crystal, system, theory, remark, ¹⁷O quadrupolar coupling constant C_Q [MHz]
low-density a-InGaZnO4 model with ρ = 5.53 g·cm⁻³, "O atom (bonded to 2 In and 2 Ga; 2.75 Å from the defect) at an O vacancy holding one H (charge -1; as H on metal; the missing O was bonded to 1 In and 2 Ga; nearest metals Ga at 1.6 Å, In at 2.1 Å, Ga at 2.5 Å, Zn at 3.4 Å and In at 3.5 Å)", HSE06 on r2SCAN geometries, "such values missed their lab check; a learned potential made the glass; metals trap two of the electrons, and in HSE06 such forms are almost never as stable as charge +1; includes a lasting rearrangement of the glass", 2.45